Calculated properties

cubic VGe (space group P213, no. 198), (001) surface plane, thickness t = 7.2 Å by rMS-RPBEl → work function 4.1 eV
Sc6CN2, (100) film, about 14 Å thick (on the ordered crystal's own axes), with Ga for the outermost Sc by DFT-r2SCAN → work function 4.3 eV
Ca3RhCu (space group Pmmn), (001) surface, 19.4 Å film by rVV10 → work function 3.5 eV
tetragonal Mn5V4Nb (space group P4/mmm, no. 123), (110) surface plane, thickness t = 4.1 Å by DFT-r2SCAN (remark: doubtful) → work function 4.5 eV
Ca3PdZn8 (space group C2/m), (100) surface, 8.7 Å film by DFT-PBEsol → work function 3.5 eV
hexagonal Zn2RuSi (space group P63/mmc, no. 194), (10-10) surface plane, thickness t = 3.4 Å by r2SCAN+SOC → work function 3.9 eV
YbZnPb (space group P63mc), (10-10) surface, 16.3 Å film by r2SCAN+rVV10 → work function 4.4 eV
HfTi2Zn3 (space group P4/mmm), (101) surface, 12.0 Å film by r2SCAN+SOC → work function 3.9 eV
hexagonal GaAg3Au3 (space group P63/m, no. 176), (0001) surface plane, thickness t = 11.8 Å by DFT-PBEsol → work function 5.0 eV
FeIrPt6 (space group I4/mmm), (100) surface, 3.9 Å film by PBEsol+SOC → work function 5.6 eV
Zn2Ca2Sr, (100) surface slab, thickness t ≈ 9 Å (ordered-cell indices), Mg substitution at the outermost Ca sites by DFT-HSE06 → work function 3.0 eV
orthorhombic RuNbP (space group Pnma, no. 62), (001) surface plane, thickness t = 7.1 Å by BEEF-vdW → work function 4.3 eV
trigonal indium(I) selenide (In2Se) (space group P-3m1, no. 164), (11-20) surface plane, thickness t = 8.1 Å by DFT-r2SCAN → work function 3.9 eV
tetragonal V8N (space group P42/mnm, no. 136), (100) surface plane, thickness t = 8.6 Å by DFT-HSE06 → work function 4.8 eV
CaSc4Ni5 (space group P4/mmm), (110) surface, 9.0 Å film by DFT-PBEsol → work function 3.3 eV
tetragonal IrNb8 (space group I4/mmm, no. 139), (110) surface plane, thickness t = 20.5 Å by HSE12s → work function 4.6 eV
Y6GaSn2 (space group P-62m), (10-10) surface, 21.3 Å film by DFT-r2SCAN → work function 3.0 eV
monoclinic Pt2Ca5 (space group C2/c, no. 15), (001) surface plane, thickness t = 3.7 Å by DFT-HSE06 → work function 2.8 eV
monoclinic Ni2PdGe2 (space group Pm, no. 6), (010) surface plane, thickness t = 5.5 Å by DFT-PBEsol → work function 4.8 eV
hexagonal Mn3Ge (space group P63/mmc, no. 194), (10-11) surface plane, thickness t = 9.0 Å by HISS (remark: doubtful) → work function 3.6 eV
La2Zr3Zn2 (space group R3m), (11-20) surface, 10.2 Å film by DFT-PBEsol → work function 3.2 eV
monoclinic W2Ta (space group C2/m, no. 12), (001) surface plane, thickness t = 6.1 Å by DFT-r2SCAN → work function 3.9 eV
Zr2RuZn (space group P4/mmm), (110) surface, 9.2 Å film by DFT-PBEsol → work function 4.1 eV
hexagonal Ga2Cu3Sc (space group P63/mmc, no. 194), (10-10) surface plane, thickness t = 3.6 Å by HISS → work function 4.1 eV
tetragonal Al5Ni2Co2Ir (space group P4mm, no. 99), (110) surface plane, thickness t = 6.1 Å by DFT-PBEsol → work function 4.9 eV
hexagonal Al3IrTa2 (space group P63/mmc, no. 194), (10-10) surface plane, thickness t = 8.9 Å by HSEsol+SOC → work function 4.1 eV
cubic SnCuSb (space group F-43m, no. 216), (110) surface plane, thickness t = 4.6 Å by HISS → work function 4.7 eV
BeSnSb2, (110) film, about 11 Å thick (on the ordered crystal's own axes), with Bi for the outermost Sb by optB86b-vdW → work function 4.4 eV
In3Ru, (100) surface slab, t ≈ 10 Å, outermost In atoms replaced with Ga by DFT-HSE06 → work function 4.3 eV
tetragonal AlCuCa (space group I4/mmm, no. 139), (100) surface plane, thickness t = 4.3 Å by MS0 → work function 3.0 eV
ZrTiCoPd, (110) film, about 8 Å thick (on the ordered crystal's own axes), with Ir for the outermost Co by DFT-HSE06 → work function 4.0 eV
RuCoGaGe (space group F-43m), (110) surface, 10.4 Å film by DFT (LDA) → work function 5.1 eV